Computed values

r²SCAN gives an O atom (bonded to 1 Ga and 2 Zn; to 1 In, 1 Ga and 1 Zn without the defect; 2.35 Å from the defect) at an O vacancy (charge +2; the missing O was bonded to 2 In and 2 Zn; nearest metals Zn at 1.9 Å, Zn at 2.3 Å, In at 2.3 Å, In at 3.0 Å and Zn at 3.3 Å) in underdense amorphous InGaZnO4 of density 4.75 g/cm³ (remark: not checked against measurements; a learned potential made the glass; the structure isn't a minimum in HSE06; includes a lasting rearrangement of the glass; without the cell's charged background, about 0.2 eV higher per unit of positive charge; with the core hole its sign may differ) an initial-state contribution to the O 1s binding energy shift from the average over O atoms in the defect-free film of -0.23 eV and a defect-induced initial-state shift in the O 1s binding energy of the same atom of 0.10 eV.